r2SCAN+rVV10 shifted to the HSE06 gap gives (C2H10N2)(C4H2O4) [P-1] an onset of direct absorption at 1 per μm of 4.84 eV, a calculated onset above band gap of 0.16 eV, an onset of direct absorption at 10 per μm of 5.08 eV, a direct absorption at 589 nm of 0.00 per μm and an efficiency of an ideal solar cell 0.5 μm thick by direct absorption of 0.0 %.